First-principles data

According to transition-state theory on rev-vdW-DF2//r2SCAN+rVV10, the reaction H2O(g) → OH* + H* (dissociative adsorption) at the two atoms of one dimer (bare Ge and bare Ge) on clean Si(001)-(2×1) (slab model with a 2.36 nm² lateral cell) (remark: r2SCAN+rVV10 missed its lab check on barriers; the adsorbed state is at another site) has a log10 of the rate constant of crossing the barrier in s⁻¹ (from the adsorbed state, 400 °C) of 5.6, a log10 of the rate constant of crossing the barrier in s⁻¹ (from the adsorbed state, 600 °C) of 7.2, a log10 of the rate constant of crossing the barrier in s⁻¹ (from the adsorbed state, 800 °C) of 8.2 and a log10 of the rate constant of crossing the barrier in s⁻¹ (from the adsorbed state, 1000 °C) of 8.9.
According to transition-state theory on HSE06-D3(BJ)//r2SCAN+rVV10, the etch step (*O)2SiF2 + HF(g) + H2O(g) → (*O)SiF3 + *OH + H2O(g) (HF breaking the Si-O back bond, with H2O as the proton's relay) on amorphous SiO2 with an areal fluorine density of 4.1 atoms/nm² (attack on the 1.61 Å bond of the Si with pre-reaction bonds to F (1.56, 1.58 Å) and O (1.60, 1.61 Å), in a cell of 1.45 nm²) (remark: r2SCAN+rVV10 missed its lab check on barriers; one patch of a glass that a learned potential made; one site of one small amorphous model; the products lie above the transition state; the surface is metastable, as it has a lower form) has a log10 of the rate constant of crossing the barrier in s⁻¹ (from the adsorbed state, 25 °C) of 4.3, a log10 of the rate constant of crossing the barrier in s⁻¹ (from the adsorbed state, 250 °C) of 7.0 and a log10 of the rate constant of crossing the barrier in s⁻¹ (from the adsorbed state, 600 °C) of 8.3.
According to transition-state theory on ωB97M-V//r2SCAN+rVV10, the etch step (*Si)Ge(OH)3 + HF(g) + H2O(g) → *SiH + GeF(OH)3(g) + H2O(g) (HF breaking the last Ge-Si back bond, with H2O as the proton's relay) on Si(111) with a full layer of H, one on each top Si atom (periodic surface cell, 1.15 nm² in area) (remark: r2SCAN+rVV10 missed its lab check on barriers) has a log10 of the rate constant of crossing the barrier in s⁻¹ (from the adsorbed state, 25 °C) of -29.9, a log10 of the rate constant of crossing the barrier in s⁻¹ (from the adsorbed state, 250 °C) of -12.1 and a log10 of the rate constant of crossing the barrier in s⁻¹ (from the adsorbed state, 600 °C) of -2.6.